Simulation summary

With r²SCAN+rVV10 shifted to the HSE06 gap, we obtain for rhombohedral Cd$_{4}$ZnSe$_{5}$ (#160) a theoretical optical absorption onset relative to E$_{g}$ of 0.05 eV, a direct absorption onset at α = 10 μm⁻¹ of 2.99 eV, a direct absorption coefficient at 589 nm of 5.0 per μm and a η$_{max}$ of an ideal 0.5 μm thick solar cell (direct transitions only) of 28.8 %.
Calculations on triclinic AgGa$_{5}$Al$_{2}$ (#1) with r2SCAN yield a bulk resistivity times mean free path along the axis where the product is largest of 12.4 ×10⁻¹⁶ Ω m².
Calculations on triclinic C$_{8}$H$_{30}$N$_{4}$O$_{12}$P$_{4}$ (#2) with r²SCAN+rVV10 yield a theoretical E$_{gap}$ of 6.4 eV.
Calculations on triclinic Sr$_{3}$Ga$_{4}$O$_{9}$ (#2) with r2SCAN yield an inverse volume compressibility of 80.2 GPa.